Compound  Space group  Method  Mean interatomic distance between tungsten and its 4 nearest neighbouring atoms [angstrom]
Ti$_3$Mo$_2$WGe$_2$Si  Amm2  r2SCAN meta-GGA  2.545